Calculated properties

1. α-quartz-type gallium arsenate(01-12) slab: DFT-r2SCAN E_surf 0.8 J/m²
2. La3CuSiTe7 (space group P63), (10-12) surface: DFT-r2SCAN (remark: perhaps lowered by a distortion) E_surf 0.5 J/m²
3. C3 Cs5 In1 N6(11-1) slab (space group P1): DFT-r2SCAN E_surf 0.2 J/m²
4. Fe1 Ni1 P1(013) slab (space group Pnma): DFT-r2SCAN E_surf 1.6 J/m²
5. Fe1 Mn2 Pt5(112) slab (space group P4/mmm): DFT-r2SCAN E_surf 1.8 J/m²
6. N4 Th1 Zr2(110) slab (space group Cmcm): DFT-r2SCAN E_surf 1.5 J/m²
7. B2 Co2 Ru1 Sm1(041) slab (space group Cmmm): DFT-r2SCAN E_surf 2.2 J/m²
8. CsRbCd2Cl6 (space group Pmn21), (111) surface: r2SCAN+rVV10 E_surf 0.4 J/m²
9. Cd1 O6 Sb2(201) slab (space group P4_2/mnm): DFT-r2SCAN E_surf 1.2 J/m²
10. Mo8 Nb12 Pd7 S32 Sc2 Se8(0001) slab (space group R3m): DFT-r2SCAN E_surf 0.2 J/m²
11. Cu2 Pd5 Si1(001) slab (space group Pbam): DFT-r2SCAN E_surf 1.6 J/m²
12. Li2 Pt1 Sn1(331) slab (space group F-43m): r2SCAN+rVV10 E_surf 1.1 J/m²
13. Ga1 O6 Pb1 Sr1 Ta1(01-15) slab (space group R3): DFT-r2SCAN E_surf 1.1 J/m²
14. Al1 Te3(411) slab (space group Ibam): r2SCAN+D4 (remark: perhaps lowered by a distortion) E_surf 0.1 J/m²
15. Pd20In4B3 (space group P-3m1), (10-12) surface: DFT-r2SCAN E_surf 1.5 J/m²
16. MgTaNb2 (space group P4/nmm), (001) surface: r2SCAN+rVV10 E_surf 0.8 J/m²